{"formula": "amorphous In-Ga-Zn oxide (In:Ga:Zn = 2:1:1)", "case": "In atom (bonded to 6 O; to 7 O without the defect; 2.42 Å from the defect) at interstitial H (charge -1; as a hydroxyl; nearest metals Ga at 2.2 Å, Zn at 2.3 Å, In at 2.4 Å, In at 3.0 Å and In at 3.0 Å)", "xc": "DFT (r2SCAN)", "remark": "such values missed their lab check, which had only other elements; a learned potential made the glass; it may ionize in a larger cell; metals trap two of the electrons, and in HSE06 such forms are almost never as stable as charge +1; the sign means little, as η is near 1", "quadrupole coupling C_Q of ¹¹⁵In [MHz]": -158, "field-gradient asymmetry η": 0.92}
{"formula": "clean Ir(111)", "case": "O atom (bonded to C and Ti) of intact adsorbed Ti(OiPr)4, adsorbed at a surface density of 0.63 × 10¹⁴ per cm²", "xc": "r2SCAN on r2SCAN+rVV10 geometries", "remark": "a charge-transfer final state, so the main line may lie higher", "Bader charge of O (with the core hole, counting its charge) [e]": -0.71, "adsorbate's gain of Bader electrons with the core hole (which overstates the charge transfer)": 0.69}
{"formula": "atomic I on the (100) facet of CoSi terminated by both Co and Si, precovered with 20.5 Co per square nanometre", "case": "periodic surface cell of 1.17 square nanometres", "xc": "rev-vdW-DF2", "shortest bond from adsorbate I to surface Co [Å]": 2.60}
{"formula": "amorphous In-Ga-Zn-O (In:Ga:Zn = 10:1:1)", "case": "O atom (bonded to 4 In; 3.82 Å from the defect) at an O vacancy holding one H (charge +1; as H on metal; the missing O was bonded to 2 In and 1 Ga; nearest metals Ga at 2.0 Å, In at 2.3 Å, In at 2.7 Å, Zn at 3.7 Å and Ga at 3.8 Å)", "xc": "DFT (r2SCAN)", "remark": "not checked against measurements; a learned potential made the glass; without the cell's charged background, about 0.2 eV higher per unit of positive charge; with the core hole its sign may differ", "initial-state O 1s binding-energy shift (relative to its element's mean in the defect-free film) [eV]": 0.47, "initial-state O 1s binding-energy shift (relative to the same atom without the defect) [eV]": -0.01}
{"formula": "SiO2(101) (α-cristobalite, 4.9 single silanols/nm²)", "case": "band of the O-H stretch of hydrogen-bonded OH bonded to Si (one mode per cell) at the reacting site before the step O-Hf(C5H5)2Cl* + H2O → O-Hf(C5H5)2(OH)* + HCl (earlier: HfCp2Cl2 binds at O-H and loses Cl as HCl), slab model with a cell area of 1.6 nm²", "xc": "r2SCAN+rVV10", "remark": "such values missed their lab check in r2SCAN+rVV10; rough for a hydrogen-bonded group", "anharmonic wavenumber (Morse estimate) [cm-1]": 3330}
{"formula": "bare Ge(100) p(2×2) surface with tilted dimers", "case": "F atom (bonded to W; one of 5 alike) of intact adsorbed WF6, adsorbed at a surface density of 0.78 × 10¹⁴ per cm²", "xc": "r2SCAN on r2SCAN+rVV10 geometries", "remark": "partly dissociated, with a bond stretched by over 18%; less sure, as electrons probably drifted into a level that the hole pulls down", "Bader charge of F (with the core hole, counting its charge) [e]": 0.03, "adsorbate's gain of Bader electrons with the core hole (which overstates the charge transfer)": 0.33}
{"formula": "amorphous InZnO_x (In/Zn = 2/1)", "case": "O atom (bonded to 3 In and 1 Zn; 3.04 Å from the defect) at an O vacancy holding one H (charge +1; as H on metal; the missing O was bonded to 3 In and 1 Zn; nearest metals In at 2.3 Å, In at 2.4 Å, In at 2.4 Å, Zn at 2.7 Å and In at 2.9 Å)", "xc": "DFT (r2SCAN)", "remark": "such values missed their lab check; a learned potential made the glass; the structure isn't a minimum in HSE06; includes a lasting rearrangement of the glass", "quadrupole coupling C_Q of ¹⁷O [MHz]": -1.25, "field-gradient asymmetry η": 0.29}
{"formula": "amorphous In-Ga-Zn-O (In:Ga:Zn = 1:2:1)", "case": "Ga atom (with a share of the trapped electrons; neighbours O at 1.83, 1.83 and 1.96 Å; nearest metal In at 2.63 Å; 1.67 Å from the defect) at an O vacancy with one H 3.9 Å away (charge -1; as H on metal; the missing O was bonded to 1 In and 2 Ga; the metals nearest to the vacant site are In at 1.4 Å, Ga at 1.7 Å, Zn at 2.2 Å, Ga at 2.8 Å and Zn at 3.6 Å)", "xc": "DFT (r2SCAN)", "remark": "such values missed their lab check; a learned potential made the glass; metals trap two of the electrons, and in HSE06 such forms are almost never as stable as charge +1", "quadrupole coupling C_Q of ⁷¹Ga [MHz]": 20.7, "field-gradient asymmetry η": 0.54}